## CsK₂S₂Tl [Pmn2₁]
r2SCAN results
remark: doubtful: the cell and its end members may not have kept one structure
mixing energy relative to CsKS and TlKS in the Pnma structure: 7.046 meV per atom